Q: What does DFT-LDA give for Mg3SeTe2 (#44) (remark: doubtful)?
A: The lowest optical phonon frequency at Γ (imaginary shown as negative) is -35.25 cm-1.